Calculated properties

compound  space group  functional  remark  result  experiment
tetragonal CaPbS2  P4/mmm, No. 123  HSE  -  theoretical least direct gap 1.00 eV  -
rhombohedral Y2SiI2  R-3m, No. 166  rev-vdW-DF2  -  theoretical band gap 0.0 eV  -
C14 LuMg2  P63/mmc  linear response in PBEsol  -  electron-phonon coupling λ 0.38  -
orthorhombic Sr2SnSe3  Pnma, No. 62  r2SCAN+rVV10  -  density 4.95 g/cm³; energy above competing phases 29 meV/atom; cohesive energy 4.30 eV/atom  -
trigonal LaY2Ag3  P-3m1, No. 164  r²SCAN  -  resistivity at 300 K of a square wire 8 nm wide in r2SCAN 44.7 μΩ cm  -
rhombohedral La2Ru2I  R-3m, No. 166  r2SCAN+rVV10  the magnetic order is undecided  net magnetic moment 0.3 μB per atom  -
rhombohedral Ca3N2H4  R-3m, No. 166  r2SCAN+rVV10  -  volume 12 Å³ per atom  -
cubic LiSr2CuH6  Pm-3m, No. 221  r2SCAN+rVV10  -  highest vibration at Γ, without the longitudinal shift 1267 cm⁻¹; frequency of the strongest infrared line 528 cm⁻¹; share of the strongest infrared line in the strength of all 71 %; strength of the strongest infrared line 14663 km/mol per formula unit; strength per volume of all the infrared lines 193.10 km/mol per Å³  -
orthorhombic LiH2SeI  Pmma, No. 51  r2SCAN+rVV10  -  formation energy -0.5 eV per atom  -
monoclinic Be(ClO2)2  C2, No. 5  r²SCAN  -  formation energy -0.5 eV per atom  -
orthorhombic Bi2SiO5  Cmc21, No. 36  r²SCAN  -  mean electron effective mass 0.52 electron masses  -
tetragonal Ca2GeAsN2  P4mm, No. 99  r²SCAN  -  formation energy -0.7 eV per atom  -
tetragonal K2CaH2F2  I4/mmm, No. 139  r2SCAN+rVV10  -  volume 19 Å³ per atom  -
trigonal Na2LiNdBi2  P3m1, No. 156  r2SCAN+rVV10  -  volume 27 Å³ per atom  -
YbPd3S4  Pm-3n  r²SCAN  -  density 7.00 g/cm³; energy above competing phases -32 meV/atom; cohesive energy 4.26 eV/atom; states at Fermi level 0.74 per eV per atom  -
tetragonal NaInSe2  I-42d, No. 122  r2SCAN+rVV10  -  formation energy -1.0 eV per atom  -
tetragonal Ra4Hg  I4/m, No. 87  r²SCAN  -  density 6.31 g/cm³; cohesive energy 1.45 eV/atom; states at Fermi level 1.333 per eV per atom  -
orthorhombic TcIr2  Cmcm, No. 63  r²SCAN  -  net magnetic moment 0.0 μB per atom  -
trigonal PdHfTe2  P3m1, No. 156  derived from perturbation theory for the dielectric response (r2SCAN)  -  largest principal refractive index 3.55; mean Born charge of Pd -1.49 e  -
orthorhombic CaBi2  Cmcm, No. 63  r2SCAN+rVV10  -  density 8.30 g/cm³; energy above competing phases -15 meV/atom; cohesive energy 3.08 eV/atom; states at Fermi level 0.29 per eV per atom  -
Ba2AcPaO6  R-3  r2SCAN+rVV10  -  density 7.49 g/cm³; cohesive energy 6.80 eV/atom  -
orthorhombic Li3NbO4  Pmn21, No. 31  GGA-PBEsol  -  theoretical least direct gap 5.45 eV  -
trigonal GaTeCl  P3m1, No. 156  a calculation of effective masses (r2SCAN on HSE06+D3's structure, without spin-orbit coupling)  -  mean hole mass 0.66 mₑ; density-of-states mass of the electrons 1.92 mₑ; electron mass in the lightest direction 0.30 mₑ; electron mass in the heaviest direction 1.57 mₑ; electrons' distance to the next band at their edge 1.62 eV; density-of-states mass of the holes 1.43 mₑ  -
GaF3  Pm-3m  HSE  -  theoretical least direct gap 7.83 eV  GaF3 (rhombohedral, R-3c): band gap = 9.6 eV
Sn(NH2)F  P21/m  HSE06+D3  -  volume 12 Å³ per atom  -
rutile HfO2  P42/mnm, No. 136  HSE  -  theoretical band gap 5.6 eV  HfO2 (amorphous): band gap = 5.7 eV (electron energy loss spectroscopy)
rhombohedral TiGeO3  R-3, No. 148  r2SCAN+rVV10  -  theoretical band gap 1.2 eV  -
orthorhombic MgCdSnSe4  Pnma, No. 62  r²SCAN  -  electronic permittivity 7.06; lowest optical vibration at Γ 27 cm⁻¹; highest vibration at Γ, with the longitudinal shift 281 cm⁻¹  -
trigonal NaSrBiF6  P3, No. 143  r²SCAN  -  theoretical band gap 5.6 eV  -
tetragonal TiGeSb  P4/nmm, No. 129  r2SCAN, from the Fermi surface  -  mean plasma frequency 4.04 eV  -
tetragonal CsCuMoSe4  I-4, No. 82  DD-r2SCANH with spin-orbit coupling  -  excess of the least direct gap over the band gap by DD-r2SCANH 0.33 eV  -
FePdBe2  I4/mmm  r²SCAN  -  largest atomic moment 2.54 μB; magnetisation 0.68 T; size of the spin polarisation at Fermi level 7 %; lead of parallel spins over the best other order 5 meV per magnetic atom  -